Simulation summary

| crystal | symmetry | system | theory | remark | result |
|---|---|---|---|---|---|
| CuMn4Zr | No. 216 | - | GGA-PBEsol | - | ρ 8.319 g/cm^3; mean nearest-neighbour distance 2.476 Å; unit-cell parameter a 6.687 Å; average distance between Mn and its 6 nearest neighbours 2.364 Å |
| PbMn4Nb | No. 216 | - | r²SCAN | without LO-TO splitting | top zone-centre optical mode 369 1/cm |
| gadolinium(III) oxide | No. 167 | - | HSE | - | largest normal-mode wavenumber at the simulation cell's Brillouin-zone center 571.6 1/cm; maximum spin magnetic moment on a single atom 6.930 μB |
| PbSi7 | Cmm2 | - | DFT-LDA | - | mean density of states in a window of roughly ±0.2 eV centred on E_F 0.104 states/eV per atom |
| Li2TiCl6 | R-3 | - | SevenNet-l3i5+D3(BJ) (machine-learned potential) | - | elastic modulus C44 7.41 GPa; Poisson's ratio (Voigt–Reuss–Hill average) 0.250 |
| Ta3Ti | No. 123 | - | GGA-PBEsol | - | mean atomic volume 17.3 Å³/atom |
| Fe8Ga | I4/mmm | - | GGA-PBEsol | - | calculated E_g 0.00 eV |
| Ga3AlPAsSb2 | No. 6 | - | HSE | - | m_e* 0.13 mₑ |
| Sn3Ge2C | No. 119 | uniaxial strain ε = +1% along [001] | revTPSS | - | mean density of states in a window of roughly ±0.2 eV centred on E_F 0.157 states/eV per atom |
| LaAcK2S4 | No. 10 | - | r²SCAN | - | calculated E_g 3.10 eV |
| Zn2RhLa3 | No. 123 | - | HISS+SOC | - | calculated E_g 0.00 eV |
| Si3CGe2 | I-4m2 | -3.6% uniaxial strain along [110] | r²SCAN+rVV10 | - | mean density of states in a window of roughly ±0.2 eV centred on E_F 0.059 states/eV per atom; strain energy 10.27 meV/atom; σ_uniaxial (tensile > 0) -5.153 GPa |
| Be2SrAs2 | No. 139 | - | HSE | - | mean atomic volume 18.4 Å³/atom |
| antimony tribromide | No. 2 | 1 GPa | TPSSh | - | calculated lowest direct bandgap 2.655 eV |
| Al3Ru4Mo | No. 123 | - | vdW-DF-cx | doubtful: it includes the strain energy of another functional's geometry | E_form -0.53 eV atom⁻¹ |
| Y4CNS2 | No. 10 | - | BEEF-vdW | - | mean atomic volume 18.4 Å³/atom |